Simulation summary

[rev-vdW-DF2] α-cristobalite SiO2(101) surface with 4.9 single silanol groups per nm², band of the O-H stretch of weakly hydrogen-bonded OH bonded to Si (one mode per cell) at the reacting site before the step O-H* + Hf(MeCp)2Me(OMe) → O-Hf(MeCp)2(OMe)* + CH4, 1.6 nm² supercell: mean length of the bonds involved in the stretch = 0.981 Å
[optB88-vdW//rev-vdW-DF2] MoOI2* → MoOI* + I* on Mo(111) (remark: the same calculation in rev-vdW-DF2 missed its lab check; a bond is so stretched that an adsorbate may be little more than its pieces): forward barrier E_a,fwd, referenced to the adsorbed reactant = 0.12 eV
[harmonic transition-state theory on r2SCAN+rVV10//rev-vdW-DF2] reaction Ir(C2H4)2(Cp)* + H* → Ir(C2H4)2* + CpH* on Ir(211) (remark: the same calculation in rev-vdW-DF2 missed its lab check on barriers; the path may rise further; a lower path, on which other bonds change too, may exist; only an estimate, as no saddle converged): 200 °C forward rate constant per site at unit coverages, log10(k/s⁻¹) = 3.5, 300 °C forward rate constant per site at unit coverages, log10(k/s⁻¹) = 5.3, 400 °C forward rate constant per site at unit coverages, log10(k/s⁻¹) = 6.5, log10 of the backward rate constant in site⁻¹ s⁻¹ at 300 °C and unit coverages = -11.1
[LAK ΔSCF on r2SCAN geometries] amorphous gallium zinc oxide with an atomic Ga:Zn ratio of 1:1, Ga atom (with a share of the trapped electrons; neighbours O at 1.80, 1.88 and 1.90 Å; nearest metal Zn at 2.56 Å; 1.65 Å from the defect) at an O vacancy (charge 0; the missing O was bonded to 1 Ga and 3 Zn; nearest metals Zn at 1.5 Å, Ga at 1.7 Å, Zn at 1.8 Å, Zn at 2.5 Å and Ga at 3.3 Å) (remark: not checked against measurements; a learned potential made the glass): Ga 2p core-level shift (CLS) from the mean Ga binding energy in the pristine film = -0.56 eV
[ωB97M-V//PBE0-D3(BJ)] gas-phase reaction MnCp2 + NH3 → MnCp(NH2) + CpH (remark: not checked against measurements; the saddle lies below the separated products; a ground state's spin is unsure; the barrier from the reactants' complex may be much higher): ΔH^‡ at 298 K for one step, referenced to isolated reactants = 73.3 kJ mol⁻¹, single-step activation free energy from separated reactants at 298 K and 1 bar = 122 kJ mol⁻¹, single-step activation free energy from separated reactants at 500 K and 1 bar = 155 kJ mol⁻¹, single-step activation free energy from separated reactants at 700 K and 1 bar = 187 kJ mol⁻¹
[ωB97X-D3(BJ)] gas-phase abstraction Ru(chd)(CO)3 + H → Ru(cyclo[CH2CHCHCHCHCH])(CO)3 + H2, chd: 1,3-cyclohexadiene: charge on Ru in the first product from Hirshfeld population analysis = 0.27 e, length of the new H-H bond in the second product = 0.76 Å, Mayer BO (new H-H bond, product 2) = 1.00
[HISS] sinoite (Si2N2O), silicon vacancy defect (VSi), spin-polarized, total moment 1 μB at charge state -1 and 0 μB at charge state -2, not the lowest-energy structure but a metastable one at charge state -1 (remark: one charge is never the lowest (negative U); such values missed their lab check): reorganisation energy λ for q = -1, starting at the q = -2 equilibrium geometry = 1.19 eV, Huang–Rhys factor in charge state -1, starting from the geometry of charge state -2 = 17, ħΩ (charge -1, -1/-2 configuration coordinate) = 61 meV, reorganisation energy λ for q = -2, starting at the q = -1 equilibrium geometry = 1.23 eV, Huang–Rhys factor in charge state -2, starting from the geometry of charge state -1 = 17, ħΩ (charge -2, -1/-2 configuration coordinate) = 65 meV
[PBEsol at r2SCAN's lattice] Hf1 O4 Zr1 (Pc, no. 7), hydrogen-vacancy pair (H_i–Vac_O), polar orthorhombic phase, Hf and Zr in alternate (001) planes, charge +1, at a 3-fold site of O, C1 symmetry, local vibrational mode: the highest of 3 (remark: the H fills the vacancy; the structure may be metastable in r2SCAN): harmonic wavenumber = 1251 cm-1
[ωB97M-V/C-PCM//B3LYP-D4] Ge–Si bond oxidation in Ge(OH)2F-SiH3 (SiGe cluster model) by aqueous H2O2, stepwise oxidative pathway, 1 M etchant, 3 added explicit waters (remark: this method missed its lab check): complexation free energy at 25 °C (reactant complex minus separated reactants) = 21.1 kJ mol⁻¹, relative Gibbs free energy of Int1 (bond unbroken, 25 °C, separated reactants = 0) = 28.9 kJ mol⁻¹, free energy of the second transition state (Ge–Si bond breaking and hydrogen transfer) with respect to the isolated reactants at 25 °C = 41.8 kJ mol⁻¹, Gibbs energy of the second reaction intermediate referenced to the infinitely separated reactants (after bond scission, with no group in its place, 25 °C) = -24.1 kJ mol⁻¹, Gibbs energy of the third intermediate relative to the separated reactants (with the bond broken and nothing in its place, 25 °C) = -45.8 kJ/mol, Gibbs energy of the fourth transition state relative to the separated reactants (Ge-O forms, O-O breaks and 3 H transfers, 25 °C) = 51.2 kJ/mol
[r2SCAN] interstitial O2 molecule in a-InGaZnO of composition In:Ga:Zn = 2:1:2, at a site next to a void, relaxing in charge state 0 to triplet O2 with one O–Zn bond of 2.45 Å and the other O not bonded to any metal (remark: a learned potential made the glass; not checked against measurements, and a related check on crystals missed; one site in one model; includes a lasting rearrangement of the glass): (0/2-) level's depth below the conduction band minimum = 0.22 eV, (0/-) level's depth below the conduction band minimum = 0.33 eV
[r2SCAN+rVV10] mono-F-terminated Si(111), one F per top-layer Si, etch step (*Si)3Si• + CF3I(g) → (*Si)3SiI + CF3(g) (the dangling bond taking I from CF3I), surface unit cell of 1.15 nm²: zero-point correction to the adsorption energy before reaction = 0.01 eV, change in zero-point energy from the separated reactants to the separated products = -0.02 eV
[r2SCAN+rVV10] bare W(110) surface, (cyclopentadienyl)trimethoxohafnium adsorbed on a full inhibitor layer of butanethiol (bound by BuSH → C4H9* + S* + ½ H2; 2.7 per nm²), 1.48 nm² surface unit cell (remark: not checked against measurements): adsorption energy for molecular (undissociated) adsorption, negative if favorable = -0.90 eV